DFT results

r2SCAN+rVV10 gives monoclinic RbSrCdBr5 (space group C2/c) a Sr quadrupolar coupling magnitude of 40.9 MHz, a highest-frequency Sr NQR line of 6.81 MHz, a zz component of the Cd electric-field-gradient tensor in its principal axis system of -3.59 ×10²¹ V/m² and a (V_xx − V_yy)/V_zz at the Cd site of 0.76. r2SCAN predicts that tetragonal Co2Ni (space group I4_1/amd) has a lightness in the CIE L*a*b* color space of 82, a CIELAB a* of 3, a yellowness (b*) of -1 and a C* value in CIELAB color space of 3.